Computed values

AM05 gives a Bi-for-Hf substitution (BiHf) in Ca₂HfO₄ [Pbam] (sublattice concentration 1/4) (remark: doubtful) a net spin moment of the cell of 0.500 μB and a largest spin moment on one atom of 0.099 μB.

MS0 predicts that a neutral H interstitial in rock-salt SrS [Fm-3m] (32-atom cell) has a net spin moment of the cell of 1 μB and a largest spin moment on one atom of 0.232 μB.

HSE12s gives W substituting for Mo in Y2Mo2O7 [Fd-3m] (1 in 8) a net spin moment of the cell of 16 μB and a largest spin moment on one atom of 1.764 μB.

DFT (PBEsol) predicts that a Mg-for-Cr substitution (MgCr) in potassium chromium disulfide [R3m] (sublattice concentration 1/7) has a net spin moment of the cell of 17 μB and a largest spin moment on one atom of 2.718 μB.

SCAN+rVV10 predicts that a Sn-for-P substitution (SnP) in ordered AlP₀.₈Sb₀.₂ [I4̄] (sublattice concentration 1/16) has a net spin moment of the cell of 0.998 μB and a largest spin moment on one atom of 0.196 μB.

DFT (r2SCAN) gives a neutral vacant N site (VN) in a sheet of GaBNP (32-atom supercell) a net spin moment of the cell of 1 μB and a largest spin moment on one atom of 0.330 μB.

M11 predicts that Ge substituting for Ga (next to 4 P) in Ga3Al4P6As [R3m] (1 in 9) (remark: doubtful) has a net spin moment of the cell of 0.500 μB and a largest spin moment on one atom of 0.038 μB.

DD-PBE0 predicts that Ni substituting for Ga in wurtzite GaAs [P63mc] (1 in 18) (remark: doubtful) has a net spin moment of the cell of 3 μB and a largest spin moment on one atom of 1.015 μB.

mBJ gives a Fe-for-Ti substitution (FeTi) in magnesium orthotitanate [P4₁22] (sublattice concentration 1/4) a net spin moment of the cell of 2 μB and a largest spin moment on one atom of 1.738 μB.

vdW-DF2 predicts that a Cl-for-S substitution (ClS) (3-fold site) in a sheet of zirconium trisulfide (8.33% Cl doping) (remark: doubtful) has a net spin moment of the cell of 0.200 μB and a largest spin moment on one atom of 0.076 μB.

TASK gives a Bi-for-Se substitution (BiSe) (next to 1 Mg and 3 Zn) in Mg₃Cd₂ZnSe₆ [P3m1] (sublattice concentration 1/24) (remark: doubtful: the moment doesn't fit the electron count, so bands are partly filled on this k-mesh) a net spin moment of the cell of 0.786 μB and a largest spin moment on one atom of 0.262 μB.

DFT (r2SCAN) gives a Fe-for-Mo substitution (FeMo) (site 1 of 3) in WMo₃SSe₇ [Pm] (sublattice concentration 1/12) a net spin moment of the cell of 2 μB and a largest spin moment on one atom of 1.930 μB.